Simulation summary

| formula | case | theory | remark | overall reaction energy from the free gas molecule and guest-free glass to the product (negative if downhill) [eV] |
|---|---|---|---|---|
| amorphous TiO2 | reaction Ti-O + HF → Ti-F + H-O of one molecule with one Ti-O bond, lowest found in a search over such bonds | r2SCAN on r2SCAN+rVV10 geometries | the same calculation in r2SCAN+rVV10 missed its lab check on reaction energies; a learned potential made the glass; the search is unsure in glasses with a metal; the attacked bond doesn't fully break | -1.15 |